First-principles data

compound & space group & system & theory & remark & result \\
\hline
amorphous In-Ga-O with In:Ga = 1:5 & - & O atom (bonded to 3 Ga; 3.11 Å from the defect) at an O vacancy (charge 0; the missing O was bonded to 3 Ga; nearest metals Ga at 1.5 Å, Ga at 1.6 Å, Ga at 2.2 Å, Ga at 3.5 Å and Ga at 3.9 Å) & LAK on r2SCAN geometries & such values missed their lab check; a learned potential made the glass & electric quadrupole coupling constant C_Q of the O-17 nucleus -4.51 MHz \\
BN & F-43m & Zn on B's site, in its lowest form at each charge & HSE06 & a charge isn't stable at this strain; not checked against measurements & charge transition level ε(+1/0) relative to the VBM at +2% biaxial strain in the (001) plane, most favorable defect orientation -0.099 eV \\
amorphous In-Ga-Zn-O (In:Ga:Zn = 1:3:2) & - & Ga atom (bonded to 4 O; 3.77 Å from the defect) at interstitial H (charge -1; as a hydroxyl; nearest metals Zn at 2.5 Å, In at 2.7 Å, Ga at 2.8 Å, In at 2.8 Å and In at 3.0 Å) & LAK on r2SCAN geometries & such values missed their lab check; a learned potential made the glass; metals trap two of the electrons, and in HSE06 such forms are almost never as stable as charge +1; includes a lasting rearrangement of the glass & NQCC C_Q for Ga-71 -22.9 MHz \\
CNC(CH3)NCHO(a) → CHNC(CH3)NC(a) + O(a) on the Ir(111) facet & - & - & rev-vdW-DF2 & - & C–O distance in the transition state, breaking bond 1.97 Å; ν‡ (magnitude of the imaginary frequency, fixed slab) 333 cm^-1; q$_{ads}$(TS), net Bader charge -1.09 e; zero-point energy contribution to the forward activation barrier -0.10 eV \\
SiO$_2$ on (111)-oriented Si & - & Si dangling bond (backed by three Si, a centre of the Pb family) near the interface, 0.9 Å into the Si from interface 2 & HSE06 & one site in one model; this method failed its lab check & defect level for the vertical transition from charge 0 to -1, measured from the silicon valence band edge 1.33 eV; E$_{relax}$ after vertical transition (0 → -1) 0.39 eV; defect level for the vertical transition from charge -1 to 0, measured from the silicon valence band edge 0.45 eV; E$_{relax}$ after vertical transition (-1 → 0) 0.50 eV; ΔQ between the relaxed geometries of charge states 0 and -1 3.0 amu^½ Å \\
amorphous In-Zn oxide (In:Zn = 1:3) & - & O atom (bonded to 3 In and 1 Zn; 3.45 Å from the defect) at an O vacancy (charge 0; the missing O was bonded to 2 In and 2 Zn; nearest metals Zn at 1.5 Å, In at 1.9 Å, In at 2.4 Å, Zn at 2.6 Å and Zn at 3.0 Å) & HSE06 on r2SCAN geometries & such values missed their lab check; a learned potential made the glass; it may ionize in a larger cell; includes a lasting rearrangement of the glass & electric quadrupole coupling constant C_Q of the O-17 nucleus 1.91 MHz \\
amorphous Ga-Zn oxide (Ga:Zn = 1:1) & - & metal with a share of the trapped electrons at an O vacancy (charge 0) & r2SCAN & such values missed their lab check; a learned potential made the glass & absolute ⁶⁷Zn C_Q (mean of 5 sites where that metal is Zn) 18.4 MHz; minimum magnitude of the ⁶⁷Zn quadrupolar coupling constant C_Q over 5 sites where that atom is Zn 15.4 MHz; maximum magnitude of the ⁶⁷Zn quadrupolar coupling constant C_Q over 5 sites where that atom is Zn 19.9 MHz; spread (1 s.d.) in the absolute value of the nuclear quadrupole coupling constant C_Q of ⁶⁷Zn among 5 sites where the atom is zinc 1.8 MHz; average magnitude of C_Q(⁷¹Ga) over 10 such Ga sites 21.7 MHz; minimum absolute ⁷¹Ga quadrupolar coupling constant C_Q among 10 sites where that atom is Ga 11.6 MHz \\
HF on the bare ZrN(100) surface & - & coverage 0.73 per nm², reacted: split into F (on Zr) and H (on Zr), 1 F-H bond opened & r2SCAN+rVV10 & the program warned about an electronic state & Σq_Bader over the original adsorbate atoms -1.38 e; adsorbate-induced work function change 0.91 eV \\
TiN(111)/o-Hf$_{0.5}$Zr$_{0.5}$O$_2$/TiN(111) capacitor with 5.6 excess O atoms/nm² & - & O atom (bonded to 1 B at 1.49 Å, 3 Hf at 2.17 to 2.27 Å and 1 Zr at 2.65 Å; bonded to the added B; 2.6 Å into the orthorhombic Hf0.5Zr0.5O2 from the electrode's outer plane that the polarization points towards) at interstitial B (1.6 Å into the orthorhombic Hf0.5Zr0.5O2 from the electrode's outer plane that the polarization points towards) in a stack & PBEsol ΔSCF on r2SCAN geometries & atoms' shifts narrowly missed their lab check; one small model of the interface; the oxide has a head-to-head domain wall; includes a wider rearrangement of the stack; atoms move off their sites; a final state screened by an electron from the metal, up to 1 eV under the poorly screened one & defect-induced shift in the O 1s binding energy of the same atom 0.59 eV; ΔE$_B$^initial(O 1s) vs. the same atom without the defect 0.28 eV; ΔE$_B$^final(O 1s), screening term only, vs. the same atom without the defect 0.31 eV \\
clean Si-terminated Ge(001)-(2×1) & - & reaction PH3(g) → PH2* + H* (dissociative adsorption) at the two atoms of one dimer (bare Si and bare Si), 2.56 nm² cell & transition-state theory on HSE06-D3(BJ)//r2SCAN+rVV10 & r2SCAN+rVV10 missed its lab check on barriers & log10(k/s⁻¹) from the adsorbed state at 300 °C 6.8; log10(k/s⁻¹) from the adsorbed state at 400 °C 7.7; log10(k/s⁻¹) from the adsorbed state at 500 °C 8.3 \\
reaction Ru(cymene)* → Ru* + cymene* on Ru(10-15) & - & cymene: p-cymene & rev-vdW-DF2 & DFT didn't follow the whole path; an earlier saddle may be higher & Ru–C distance in the transition state, breaking bond 3.70 Å; ν‡ (magnitude of the imaginary frequency, fixed slab) 48 cm^-1; q$_{ads}$(TS), net Bader charge -0.24 e; zero-point energy contribution to the forward activation barrier -0.04 eV \\
CsCl-type PdSc & - & (001) top surface, current in that plane and perpendicular to [100], single crystal with fully diffuse surfaces & r2SCAN + a Boltzmann size-effect model & not checked against measurements; its bulk resistivity comes from a calculation that missed its lab check & film resistivity ρ at t = 5 nm, T = 295 K 14.6 μΩ-cm; film resistivity ρ at t = 10 nm, T = 295 K 12.6 μΩ-cm; film resistivity ρ at t = 20 nm, T = 295 K 11.4 μΩ-cm \\
unsupported ultrathin film of alpha-phase Ga$_2$O$_3$ (corundum, R$\bar{3}$c) consisting of 7 cation layers parallel to (01$\bar{1}$2) & - & indexed on a 5.0 × 5.0 × 13.4 Å cell, bare & r2SCAN+rVV10 & not checked against measurements; the k-mesh can miss a band edge & ionisation potential referenced to the higher of the two faces' vacuum levels 7.56 eV; ionisation potential referenced to the lower of the two faces' vacuum levels 6.24 eV; electron affinity (EA) at the higher-vacuum-level face 5.27 eV; electron affinity (EA) on the lower-vacuum-level side 3.95 eV; calculated electronic band gap (counting any surface states) 2.29 eV \\
wurtzite AlN & P6$_3$mc, #186 & aluminum self-interstitial (Al$_\text{i}$), in its lowest form at each charge & HSE06 & not checked against measurements & hydrostatic strain-induced shift in formation energy for charge state q = 0 at ΔV/V = -1.5% 385 meV; hydrostatic strain-induced shift in formation energy for charge state q = 0 at ΔV/V = +1.5% -379 meV; formation energy at -2% (001) biaxial strain relative to the unstrained crystal, q = 0 75 meV; formation energy at +2% (001) biaxial strain relative to the unstrained crystal, q = 0 -194 meV; strain-induced shift in formation energy for the lowest-energy defect orientation, uniaxial stress along [100], -1% strain, q = 0 2 meV; strain-induced shift in formation energy for the lowest-energy defect orientation, uniaxial stress along [100], +1% strain, q = 0 -65 meV \\
the reaction 5 Al(CH3CH(CH2)CH3)3(g) + TaF5(g) → Ta(s) + 5 Al(CH3CH(CH2)CH3)2F(g) + 5/2 CH3CH(CH3)CH3(g) + 5/2 CH3C(CH2)CH3(g) & - & - & rev-vdW-DF2 & this method missed its lab check, putting depositions too far uphill & ΔE$_{rxn}$ (electronic) -1.75 eV; reaction free energy at 200 °C with each gas at 1 bar -5.14 eV; reaction free energy at 300 °C with each gas at 1 bar -5.82 eV; reaction free energy at 400 °C with each gas at 1 bar -6.49 eV \\
monoclinic ZnGaInO$_4$ & P2/m, #10 & tungsten–vacancy defect pair (W$_\text{In}$–V$_\text{In}$), Ga and Zn ordered in rows, charge +2, spin 1, on the In site with 6 O at a mean 2.19 Å and the In site with 6 O at a mean 2.19 Å, about C2 symmetry & PBEsol on HSE06 geometries & - & total spin population on the Ga atoms -0.01 electrons; total spin population on the In atoms -0.02 electrons; total spin population on the O atoms 1.87 electrons; total spin population on the W atoms 0.00 electrons; total spin population on the Zn atoms 0.16 electrons \\
amorphous In-Ga-Zn oxide (In:Ga:Zn = 2:2:1) & - & O atom (bonded to 2 In and 1 Ga; 3.39 Å from the defect) at interstitial H (charge -1; as a hydroxyl; nearest metals Ga at 2.7 Å, Zn at 2.7 Å, In at 2.9 Å, In at 2.9 Å and In at 3.1 Å) & r2SCAN & such values missed their lab check; a learned potential made the glass; metals trap two of the electrons, and in HSE06 such forms are almost never as stable as charge +1 & electric quadrupole coupling constant C_Q of the O-17 nucleus 5.94 MHz; η$_Q$ 0.21 \\
surface reaction CHNH(ads) → HCN(ads) + H(ads) on the Mo/N-terminated (001) plane of β-Mo$_2$N & - & - & rev-vdW-DF2 & this method missed its lab check & activation barrier relative to the adsorbed reactant 1.11 eV \\
the first intermediate in the aqueous cleavage of the Si-N bond of Si(NHSiH3)(NH2)2-NHSiH3 (a cluster model of silicon nitride) by water & - & 3 further explicit waters, in pure water, associative path; at this point: adduct & ωB97M-V/SMD//B3LYP-D4 & - & Si-N Wiberg bond order (bond to the leaving group) 0.71; IAO charge on the central Si atom 1.72 e; intrinsic atomic orbital (IAO) charge of the departing nitrogen -1.16 e; Wiberg bond index of the newly formed Si–O bond 0.59 \\
reaction Si(OH)F$_2$-SiH$_3$ + F⁻ (Si-Si cleavage, aqueous, Si cluster model) & - & 3 further explicit waters, etchant at 1 mol/L, associative path & ωB97M-V/SMD//B3LYP-D4 & this method missed its lab check & electronic energy of the product complex relative to the isolated reactants -195.3 kJ mol⁻¹ \\
amorphous SiO2 with 4.1 OH per nm² & - & reaction Mo(CO)6 → Mo(CO)5* + CO at a full inhibitor layer of butyltrihydroxysilane (bound by Si(nBu)(OH)3 + H* → SiC4H11O2* + H2O; 2.8 per nm²), 1.45 nm² cell & HSE06-D3(BJ)//r2SCAN+rVV10 & not checked against measurements; from a constrained structure, not a true saddle; one patch of a glass that a learned potential made; the slab has a lower form & ΔE$_{TS}$ (vs. separated reactants) 1.19 eV; transition-state energy relative to the adsorbed state 1.90 eV; change in transition-state energy due to the inhibitor (inhibited − uninhibited, most favorable site on each) 0.93 eV \\
Ruddlesden-Popper-type Ca$_3$Hf$_2$O$_7$ & - & (001) film at 0% biaxial strain, space group Cmc21 & HSE06 on r2SCAN+rVV10 geometries & not checked against measurements & calculated electronic band gap 6.16 eV \\
dissociative attachment process e + NbFCl$_3$ → F⁻ + NbCl$_3$ in the gas phase & - & - & CCSD(T)//ωB97X-D3(BJ) & not checked against measurements & thermodynamic threshold (T = 0 K) 2.23 eV \\
combined attack of HF and H$_3$O⁺ on a B(OH)$_2$-OB(OH)$_2$ cluster representing B$_2$O$_3$ with B–O bond rupture in aqueous medium & - & 3 further explicit waters, etchant at 1 mol/L, its parts already together, associative path & ωB97M-V/SMD//B3LYP-D4 & this method missed its lab check & Gibbs free energy barrier at 25 °C (largest rise from the reactants or any preceding minimum) 50.2 kJ mol⁻¹; lg(k/s⁻¹) per bond from Eyring theory at 25 °C and c(preassociated etchant) = 1 mol/L 4.0 \\